DFT results

C₂H₆ + chlorinated monoclinic HfO₂(1̄11) system with 2.3 terminal and 6.9 bridging Cl per nm², not dissociated, surface concentration 0.76E14 cm-2 by r2SCAN+rVV10 => adsorbate net charge from Bader analysis 0.00 e, vacuum-level change caused by the adsorbate -0.06 eV